Computed values

| Crystal | Symmetry | System | Functional | Remark | Enthalpy relative to the R3m phase [meV/atom] |
|---|---|---|---|---|---|
| 2H-WS2 | #194 | at 0.5 GPa | PET-OMat-S (machine-learned potential) | doubtful: it includes the strain energy of another functional's geometry | -3.27 |
| V3MnLi2O8 | #160 | at 2 GPa, started as R3 | AM05+U | doubtful: it includes the strain energy of another functional's geometry | 0.050 |
| TaNaS3 | #9 | at 2 GPa | r2SCAN | - | -124.8 |
| ZnSiN2 | P3m1 | at 5 GPa | PW91 | doubtful: it includes the strain energy of another functional's geometry | 13.21 |
| HfSrO3 | #99 | at 10 GPa | r2SCAN | doubtful: it includes the strain energy of another functional's geometry | -0.27 |